DFT results

When Sc<sub>4</sub>Rh<sub>7</sub>Ge<sub>6</sub> (space group #229) is calculated with the RPA on a reaction (on r²SCAN's orbitals), the RPA-calculated energy liberated on incorporation of N<sub>2</sub> is 3.74 eV per molecule.
When YNiIn<sub>2</sub> (space group #63) is calculated with the RPA on a reaction (on r²SCAN's orbitals), the RPA-calculated energy liberated on incorporation of N<sub>2</sub> is 4.89 eV per molecule.